Computed values

According to PET-OMat-S (machine-learned potential), orthorhombic intermetallic VMo4Sn in Cmmm (at 1.5 GPa) has a volume per atom of 16.0 Å³/atom.
According to MS1, orthorhombic niobium molybdenum oxide (NbMoO5) in Amm2 (at 2 GPa) has a net magnetic moment μ of 0.13 μB/atom.
At the MACE-MPA-0 (machine-learned potential) level, monoclinic In3AsS3 in Cm (-2.25% biaxial strain in the (010) plane, other dimensions held) shows an energy relative to the unstrained structure of 6.418 meV per atom and a mean in-plane stress σ∥ (positive = tensile) of -1.653 GPa.
According to r²SCAN+D3(BJ), orthorhombic C7H13Cl2N in P212121 has a maximum first-shell bond length around nitrogen of 1.060 angstrom.
At the r2SCAN meta-GGA level, tetragonal sulphur trioxide in P-421c shows an absorption edge at α = 10 μm⁻¹ of 7.249 eV, a spectral reflectance at 589 nm of 6.466 %, an optical constant n at 589 nm of 1.682, an imaginary refractive index (589 nm) of 0.000, an optical constant n at 193 nm of 2.001 and an imaginary refractive index (193 nm) of 0.003.
According to GGA-PBEsol, cubic SnSc6GeN in F-43m has an a-axis lattice constant of 8.761 angstrom, a density of 4.693 g/cc and a mean nearest-neighbour (NN) spacing of 2.366 angstrom.
At the GGA-PBEsol level, cubic intermetallic ScMn2 in Fd-3m (remark: doubtful) shows a net magnetic moment μ of 0.10 μB/atom.
At the AM05 level, NiAs-type beryllium telluride in P63/mmc shows a volume per atom of 18.7 Å³/atom.
At the evGW0@PBEsol level, tetragonal ordered ZnS0.5Te0.5 in I-42d shows a theoretical band gap of 2.77 eV. Experiment gives ZnS0.5Te0.5 (alloy) a band gap of 2.36 eV.
At the HSE12s level, cubic silver orthovanadate in P-43m (on the lattice of Ag3PO4) shows a theoretical smallest direct gap of 2.906 eV.
At the PET-OMat-S (machine-learned potential) level, Mg4ZrScFe2Rh8 in I4/mmm shows an elastic modulus C44 of 75.69 GPa, a Poisson's ratio (Voigt–Reuss–Hill average) of 0.302, a speed of sound (longitudinal, polycrystalline) of 5.392 km/s, a transverse sound velocity vt of the polycrystalline aggregate of 2.874 km/s and a Debye temperature (elastic) of 386.4 K.
According to DFT-LDA, trigonal titanium vanadium molybdenum nitride (TiVMo2N4) in P3m1 has a density of states within about 0.2 eV of the Fermi energy of 0.463 states/eV per atom.
At the HSE06 hybrid DFT level, InAl6P7 in R3m (-2% uniaxial strain along [11-20]) shows an a-axis lattice constant of 3.909 angstrom, a c-axis lattice parameter of 67.36 angstrom, a density of 2.796 g/cc, a mean nearest-neighbour (NN) spacing of 2.373 angstrom, a shortest center-to-vertex distance in the Al coordination polyhedron of 2.350 angstrom and a maximum first-shell bond length around aluminum of 2.385 angstrom.
According to HSE06 hybrid DFT, tetragonal manganese bromide in P4/nbm has a mh* (harmonic average over directions) of 1.172 m_0.
At the HSE06+D3(BJ) level, monoclinic C8H10P2 in P21/c (at 1 GPa) (remark: doubtful) shows an electron effective mass m* of 1.56 m_0.
At the GGA-PBEsol level, Ag5CoSn2 in R3m shows a density of states within about 0.2 eV of the Fermi energy of 0.496 states/eV per atom, a degree of spin polarisation around EF of -28.36 % and a largest on-site spin moment of 0.961 Bohr magnetons.